With r2SCAN+rVV10, we obtain for the reaction Si-CH3 + H2O → Si-OH + CH4 of one molecule with one Si-CH3 bond in organosilicate glass (SiCOH) with two methyl groups to three Si (modelled as Si27C18O45H54) (at one 1.84 Å bond picked for a low product, with the attacked Si bonded to 3 O and 1 C, and the leaving C to 3 H and 1 Si at angles of 107°, 112° and 113° to the bond) (remark: this method missed its lab check on reaction energies; the glass is a bond-switching model) a reaction energy (from the free gas and the empty glass, with the by-product removed to the gas, negative if favourable) of -1.35 eV.
Calculations on the reaction OH* + benzotriazole → C6H4N3* + H2O on amorphous HfO2 film surface with an areal OH density of 6.7/nm² (in-plane cell area 1.19 nm²) with HSE06-D3(BJ)//r2SCAN+rVV10 (remark: not checked against measurements; one patch of a glass that a learned potential made; other bonds change too) yield a reaction energy (from the separated reactants to the adsorbed products) of -1.31 eV, a reaction energy (from the separated reactants to the separated products) of 0.54 eV and a desorption energy of the gaseous product of 1.85 eV.
Calculations on Al(CH3)3Br* dissociation to Al(CH3)3* + Br* at the (110) surface of molybdenum with optB88-vdW//rev-vdW-DF2 (remark: this method puts whole depositions too far uphill; an adsorbate has partly split; a pose with a barely broken bond is lower) yield a reaction energy (each species adsorbed separately) of -1.08 eV.
With r2SCAN+rVV10, we obtain for the etch step *Re + *F → ReF(g) (the Re is an adatom, and takes F from the terrace) on (0001) surface of rhenium carrying 1.0 F per nm² on the terrace (1.05 nm² slab cell) (remark: not checked against measurements) a reaction energy (to the adsorbed products, before desorption) of -0.98 eV.
With r2SCAN+rVV10, we obtain for the reaction RuO4 → RuO3* + O* at a full inhibitor layer of acetylacetone (enol) (bound by Hacac → C5H7O2* + ½ H2; 3.4 per nm²), less one molecule per cell, on clean (100) surface of TiN (in-plane cell area 1.78 nm²) (remark: not checked against measurements; its electronic state is in doubt; other bonds change too) a reaction energy (from the separated reactants to the adsorbed products) of -7.46 eV.
Calculations on IrCl(CO)3* + H* -> Ir(CO)3* + HCl* on Ir (111) with rev-vdW-DF2 (remark: this method puts whole depositions too far uphill) yield a reaction energy (each species adsorbed separately) of 1.00 eV.
With RPBE//r2SCAN+rVV10, we obtain for the reaction Mo(C6H6)2 → Mo(C6H6)* + C6H6* on bare Co(0001) (0.84 nm² cell) (remark: not checked against measurements; a structure isn't fully relaxed) a reaction energy (from the separated reactants to the adsorbed products, with the surface annealed) of 0.04 eV.
Calculations on the bond-breaking step that turns adsorbed N(CH3)3 into adsorbed CH3N(CH2)CH3 plus hydrogen adatom on Al/Sc-terminated Al3Sc(111) with optB88-vdW//rev-vdW-DF2 (remark: not checked against measurements) yield a reaction energy (each species adsorbed separately) of 0.00 eV.
With RPBE//rev-vdW-DF2, we obtain for the reaction SiHN(C(CH3)(NCH(CH3)2))(CH(CH3)2)* → SiN(C(CH3)(NCH(CH3)2))(CH(CH3)2)* + H* on Si-terminated CoSi2(111) (remark: not checked against measurements) a reaction energy (each species adsorbed separately) of -0.89 eV.
With rev-vdW-DF2, we obtain for the reaction CH3O* → HCHO* + H* on Ni(111) (remark: not checked against measurements) a reaction energy (each species adsorbed separately) of 0.24 eV.
Calculations on Me-amd* + SiCl2* formation from SiCl2N(C(CH3)(NCH3))(CH3)* on (111)-oriented, Ni/Si-terminated NiSi (Me-amd: N,N'-dimethylacetamidinate) with optB88-vdW//rev-vdW-DF2 (remark: not checked against measurements) yield a reaction energy (each species adsorbed separately) of -0.19 eV.
Calculations on RhO(CH2CHCHCH2)* dissociation to Rh(CH2CHCHCH2)* + O* at the (111) surface of rhodium with rev-vdW-DF2 (remark: this method puts whole depositions too far uphill) yield a reaction energy (each species adsorbed separately) of -0.16 eV.
Calculations on the reaction HCHO* → CH2* + O* on Ru(0001) precovered with 1.9 (EtCp) per nm² (1.59 nm² cell) with rev-vdW-DF2 (remark: not checked against measurements) yield a reaction energy (each species adsorbed separately) of -1.04 eV.
With r2SCAN+rVV10//rev-vdW-DF2, we obtain for the TiSi(210) surface reaction SiBrCl2* → SiCl2* + Br* (Si-terminated slab, cell edges b < c < a) (remark: not checked against measurements) a reaction energy (each species adsorbed separately) of -0.05 eV.
Calculations on the reaction Mo(CO)6 → Mo(CO)5* + CO* at a full inhibitor layer of benzaldehyde (bound by benzaldehyde → C7H5O* + ½ H2; 2.0 per nm²) on bare W(110) (1.48 nm² cell) with optB88-vdW//r2SCAN+rVV10 (remark: not checked against measurements) yield a reaction energy (from the separated reactants to the adsorbed products) of -1.44 eV.
Calculations on the etch step *Al + *OH + HF(g) + NH3(g) → *Al-F + H2O(g) + NH3(g) (HF turning OH into H2O, with NH3 as the proton's relay) on OH-terminated a-Al2O3, 7.2 OH/nm² (1.11 nm² slab cell) with HSE06-D3(BJ)//r2SCAN+rVV10 (remark: not checked against measurements; one patch of a glass that a learned potential made; other bonds change too; the surface is metastable, as it has a lower form) yield a reaction energy (from the separated reactants to the separated products, at the best site found) of -0.69 eV.